Calculated properties

a free-standing (-101) film of 8 cation layers cut from monoclinic (P21/c) ZrO2 (with 3 HCl taken up on each face per 35 Å² cell) was studied in r2SCAN+rVV10 (remark: not checked against measurements), where its mean bond length of OH bound to 3 cations (at the surface) equals 2.30 Å, its mean Bader charge of OH bound to 3 cations (at the surface) equals -0.71 e, its mean bond length of H2O bound to 1 cation (at the surface) equals 2.22 Å and its mean Bader charge of H2O bound to 1 cation (at the surface) equals -0.01 e.
a free-standing (112) film of 8 cation layers cut from tetragonal (P42/nmc) Hf0.5Zr0.5O2 (indexed on a 3.6 × 3.6 × 5.2 Å cell, Hf and Zr in alternate planes, with 5 H2O taken up on each face per 37 Å² cell) was studied in r2SCAN+rVV10 (remark: not checked against measurements; the film left that phase as it relaxed, and what it became depends on the search), where its mean bond length of OH bound to 3 cations (at the surface) equals 2.24 Å, its mean Bader charge of OH bound to 3 cations (at the surface) equals -0.69 e, its mean Bader charge of H2O bound to no cations (at the surface) equals -0.01 e, its mean bond length of H2O bound to 1 cation (at the surface) equals 2.22 Å and its mean Bader charge of H2O bound to 1 cation (at the surface) equals -0.01 e.
Within r2SCAN+rVV10, a free-standing α-Al₂O₃(01-12) thin film (corundum, R-3c, 8 cation layers) (H₂O adsorbed on both surfaces at 1 per 24 Å² each, indexed to lattice parameters 4.8, 4.8 and 13.0 Å) (remark: not checked against measurements) is found to have a mean bond length of OH bound to 3 cations (at the surface) of 1.96 Å and a mean Bader charge of OH bound to 3 cations (at the surface) of -0.89 e.
a free-standing (110) slab of monoclinic (P21/c) HfO₂ with 8 cation layers (HF uptake: 3 per 38 Å² per face) was studied in r2SCAN+rVV10 (remark: not checked against measurements), where its mean bond length of OH bound to 3 cations (at the surface) equals 2.26 Å, its mean Bader charge of OH bound to 3 cations (at the surface) equals -0.67 e, its mean bond length of H2O bound to 1 cation (at the surface) equals 2.20 Å and its mean Bader charge of H2O bound to 1 cation (at the surface) equals 0.06 e.